DFT results

PBEsol predicts that ordered Sn$_{0.6}$Si$_{0.2}$Ge$_{0.2}$ (space group Imma) has a volume of 29.0 Å³/atom.

PET-OMat-S (machine-learned potential) gives Al$_{3}$Ge$_{3}$Ru$_{4}$ (space group Cmmm) a volume of 14.2 Å³/atom.

MACE-MPA-0 (machine-learned potential) gives BaLaBi (space group I4/mmm) a volume of 39.9 Å³/atom.

PBEsol gives RuAg6IrPd (space group Imm2) a volume of 15.8 Å³/atom.

r2SCAN gives Ba$_{2}$H$_{2}$Se$_{3}$TeY$_{2}$ (space group Fmmm) a volume of 27.8 Å³/atom.

MACE-MPA-0 (machine-learned potential) gives ordered PbSi$_{0.5}$Ge$_{0.5}$O$_{3}$ (space group Fm$\bar{3}$m) a volume of 11.4 Å³/atom.

SevenNet-0 (machine-learned potential) predicts that CaLa$_{2}$RhS$_{6}$ (space group R$\bar{3}$) has a volume of 23.7 Å³/atom.

PBEsol predicts that Ti3MoGe8 (space group Pm) has a volume of 16.2 Å³/atom.

r2SCAN gives ordered Sn$_{0.5}$Si$_{2.5}$N$_{4}$ (space group Pm) a volume of 11.3 Å³/atom.

PET-OMAD-S+D3(BJ) (machine-learned potential) predicts that Bi$_{2}$Cl$_{9}$Cs$_{3}$ (space group P321) (remark: doubtful) has a volume of 31.0 Å³/atom.

PBEsol gives BLaNPt (space group P4/nmm) a volume of 14.1 Å³/atom.

PBEsol gives Ni$_{9}$Ti$_{2}$Zr$_{4}$ (space group Cm) a volume of 13.9 Å³/atom.

PBEsol gives O$_{5}$SiSnZn (space group C2/c) a volume of 12.5 Å³/atom.

PBEsol predicts that NiSeSi (space group Pca2$_{1}$) has a volume of 14.9 Å³/atom.

PBEsol gives ordered Ta$_{0.5}$Nb$_{1.5}$Au (space group Imma) a volume of 17.3 Å³/atom.

optPBE-vdW predicts that Lu$_{3}$Si$_{4}$Y (space group Cm) has a volume of 20.6 Å³/atom.

LDA gives BeHg$_{3}$S$_{2}$Te$_{2}$ (space group Amm2) a volume of 25.7 Å³/atom.

r2SCAN predicts that In3GaSb4 (space group Fmm2) has a volume of 33.5 Å³/atom.

rVV10 predicts that Bi$_{2}$F$_{12}$Zn (space group P$\bar{1}$) has a volume of 14.0 Å³/atom.

HSE06 predicts that Ga4AlP3As2 (space group F222) has a volume of 21.3 Å³/atom.

OFR2 gives ordered Ba$_{0.5}$Sr$_{0.5}$RuO$_{3}$ (space group Imm2) a volume of 12.4 Å³/atom.

r2SCAN predicts that MgPd$_{4}$Sn$_{2}$Sr (space group R$\bar{3}$m) has a volume of 20.1 Å³/atom.

PBEsol gives BaSr2RhO5 (space group Immm) (remark: doubtful) a volume of 14.7 Å³/atom.

PET-OMat-S (machine-learned potential) predicts that FeGaPt$_{3}$ (space group C2/c) has a volume of 14.8 Å³/atom.